1. TaMgLaSrO6(011) surface [P2_1]: r2SCAN surface energy 1.45 J/m2